PET-OMAD-S+D3(BJ) (machine-learned potential) gives In3GaTeSe3 (Cm, #8) a bulk modulus of 34 GPa.